Simulation summary

compound, space group, functional, remark, energy of formation [eV per atom], experimental value
silver(I) oxide (Ag2O), P42/mnm, LDA, doubtful: it includes the strain energy of another functional's geometry, -0.11, Ag2O (Pn-3m): formation enthalpy -0.106 eV/atom (298 K)